Simulation summary

compound & space group & system & method & remark & result \\
\hline
aluminium nitride & - & H_i–Ti_Al, μ_tot(q = +2) = 0 μB, μ_tot(q = +1) = 1 μB, q = +2 in a metastable atomic configuration & HISS & one charge is never the lowest (negative U); the pair isn't bound at some charges & ΔQ (+2/+1) 1.25 amu^½ Å; max. atomic displacement, +2/+1 0.11 Å \\
monoclinic gallium sesquioxide & - & H_i–C_O, 3-fold Ga-coordinated O site, mean distance 1.91 Å, total magnetic moment 0 μB for q = +3 and 1 μB for q = +2, metastable configuration for q = +3 & r2SCAN & it has rearranged away from the named sites; one charge is never the lowest (negative U) & ΔQ (+3/+2) 5.17 amu^½ Å; max. atomic displacement, +3/+2 0.66 Å \\
β-Si3N4 & P63/m & Si on N's site next to interstitial H, on the N site with 3 Si neighbours at a mean 1.74 Å, net spin 0 μB at charge 0 and 1 μB at charge -1 & DD-r²SCAN & one charge is never the lowest (negative U) & ΔQ (0/-1) 3.41 amu^½ Å; max. atomic displacement, 0/-1 1.16 Å \\
α-quartz silicon(IV) oxide & - & F_i–Al_Si, net spin moment: 1 μB for charge -1, 0 μB for charge -2 & r2SCAN & it has rearranged away from the named sites; the pair isn't bound at some charges & ΔQ (-1/-2) 2.68 amu^½ Å; max. atomic displacement, -1/-2 0.26 Å \\
rutile titanium(IV) oxide & - & Zn_Ti defect, μ_tot(q = 0) = 0 μB, μ_tot(q = -1) = 1 μB, q = -1 in a metastable atomic configuration & HISS & one charge is never the lowest (negative U); depends on the cell's size & ΔQ (0/-1) 1.27 amu^½ Å; max. atomic displacement, 0/-1 0.12 Å \\
H at an interstitial site near the interface between the MoS2 monolayer and its amorphous Al2O3 overlayer & - & 0.4 Å deep on the ML MoS2 side of interface 1, +1 charge state bonded to 1 O, -1 charge state bonded to 1 S & HSE06+D3(BJ) & one site in one model; one charge is only metastable; its depth differs with its charge; this method missed its lab check; includes rebonding & ΔQ (+1/-1) 7.8 amu^½ Å \\
zinc-blende ZnS & - & N_S defect, net spin moment: 1 μB for charge 0, 0 μB for charge -1 & DD-r²SCAN & - & ΔQ (0/-1) 6.93 amu^½ Å; max. atomic displacement, 0/-1 0.76 Å \\
HfZrO4 & Pc & interstitial N, net spin 0 μB at charge +3 and 1 μB at charge +2, in a metastable form at charge +2 & r2SCAN & - & ΔQ (+3/+2) 6.51 amu^½ Å; max. atomic displacement, +3/+2 0.98 Å \\
sapphire (aluminum(III) oxide) & - & H_i–F_O, net spin moment: 1 μB for charge +1, 0 μB for charge 0 & HSE06 & one charge is never the lowest (negative U) & ΔQ (+1/0) 4.13 amu^½ Å; max. atomic displacement, +1/0 1.21 Å \\
diamond (carbon) & - & Co_C defect, net spin moment: 0 μB for charge +1, 1 μB for charge 0 & HISS & - & ΔQ (+1/0) 0.98 amu^½ Å; max. atomic displacement, +1/0 0.10 Å \\
4H-carborundum & - & Sc_Si–As_Si, Si_h–Si_k site pair, M(q = +1) = 1 μ_B, M(q = 0) = 0 μ_B & r2SCAN & one charge would lose its carrier to a band & ΔQ (+1/0) 0.96 amu^½ Å; max. atomic displacement, +1/0 0.11 Å \\
cubic Y2O3 & Ia-3 & Si on Y's site, on the Y site with 6 O neighbours at a mean 2.28 Å, net spin 0 μB at charge -1 and 1 μB at charge -2, in a metastable form at charge -1 & DD-r²SCAN & it has rearranged away from the named sites & ΔQ (-1/-2) 2.45 amu^½ Å; max. atomic displacement, -1/-2 0.15 Å \\